DFT results

When Mg4Hg3S6Se (space group R3m) is calculated with DFT (PBEsol), the me* is 0.11 m_e.
When ordered Sn0.375Ge0.3125Si0.3125 (space group P3m1) ((0001)-plane biaxial strain: -1%) is calculated with GFN1-xTB (tight binding), the elastic strain energy is 1.861 meV per atom and the avg. in-plane stress (+ = tension) is -1.115 GPa.
When B4NP2As (space group P3m1) is calculated with PET-MAD-S 1.6 (machine-learned potential), the bulk elastic modulus is 179 GPa.
We ran RPA@PBEsol on TaMn2In (space group P4/mmm) (ferromagnetic) (remark: doubtful: it includes the strain energy of another functional's geometry) and found that its E_f is 0.0 eV per atom.
When LaCe2In2 (space group Imm2) (under uniaxial strain of +1.6% in the [100] direction) is calculated with DFT (PBEsol), the d_max from La to its first coordination shell is 3.842 Å and the average lateral strain is -0.691 %.
We ran DFT (r2SCAN) on Ni2AgAl4 (space group I4mm) and found that its V/N is 14 Å³/atom.
We ran hybrid DFT (HSE06) on Mn2Se3 (space group R-3c) and found that its theoretical energy gap is 0.0 eV.
When Fe5Pt4Ni (space group P4/mmm) is calculated with PBEsol+DMFT, the largest persistent d-electron local moment in the paramagnet is 2.504 Bohr magnetons and the largest instantaneous d-shell magnetic moment is 2.761 Bohr magnetons.
We ran DFT (PBEsol) on Ba2Pd2Al (space group Fdd2) and found that its E_f is -0.6 eV per atom.
When Ba2ReNiO6 (space group Fm-3m) is calculated with CHGNet 0.3.0 (machine-learned potential), the V/N is 14 Å³/atom.
We ran EAM (force field) on half-Heusler ZrPdPb (space group F-43m) and found that its arithmetic mean of the Voigt and Reuss shear moduli is 9.51 GPa, its E_Hill is 27.51 GPa, its elastic stiffness constant C11 is 111.7 GPa, its elastic stiffness constant C12 is 71.49 GPa, its elastic stiffness constant C44 is 5.46 GPa and its ν (Hill average) is 0.446.
When CS2 (carbon disulfide) (space group P4_2/mnm) (2 GPa) is calculated with DFT (r2SCAN), the theoretical energy gap is 2.8 eV.
When ScAuTe2 (space group R-3m) (cell parameters taken from ScInTe2) is calculated with DFT (r2SCAN), the average nearest-neighbour interatomic distance is 3.102 Å and the average distance from the Au site to its 6 nearest neighbors is 3.254 Å.
When Ca2VO4 (space group I4/mmm) is calculated with hybrid DFT (HSE06), the bulk elastic modulus is 151 GPa.
We ran PET-OMat-S (machine-learned potential) on NiCuAl2 (space group Cmme) (remark: without LO-TO splitting) and found that its ω_max(Γ) is 444 cm^-1.
When Ba2Ir3Pt (space group C2/m) is calculated with DFT (PBEsol) (remark: doubtful), the total energy with respect to the R-3m-ordered phase is 1.133 meV per atom.
We ran DFT (r2SCAN) on Zr2NiGeSi (space group C2/m) and found that its shortest Ni nearest-neighbour distance is 2.269 Å and its d_max from Ni to its first coordination shell is 2.431 Å.
We ran PBE0-1/3 on ScSiO (space group R-3m) and found that its theoretical energy gap is 1.9 eV.
When PdAgCuO4 (space group Imma) ((001)-plane biaxial strain: +1%, cell clamped out of plane) is calculated with DFT (r2SCAN), the average nearest-neighbour interatomic distance is 2.001 Å, the shortest Cu nearest-neighbour distance is 1.921 Å and the d_max from Cu to its first coordination shell is 1.921 Å.
When Mg2ScCrO6 (space group C2/m) is calculated with SevenNet-0 (machine-learned potential), the bulk elastic modulus is 150 GPa.
We ran DFT (PBEsol) on antiperovskite Li3SeH ((111)-plane biaxial strain: +1%, cell clamped out of plane) and found that its theoretical energy gap is 3.3 eV.
We ran PET-OMat-S (machine-learned potential) on CuFe8Pt (space group Cmmm) (remark: without LO-TO splitting) and found that its ω_max(Γ) is 291 cm^-1.
When Pd4In2SnSb (space group Pm) is calculated with MACE-MPA-0 (machine-learned potential) (remark: doubtful: it relaxed to a cell whose proportions differ from the given one's by over 8%), the E_f is -0.5 eV per atom.
When C3H6N8 (space group P-1) (1 GPa) is calculated with r2SCAN+D3(BJ)-ATM (remark: doubtful), the harmonic average of the effective mass of holes over crystal directions is 2.943 m_e.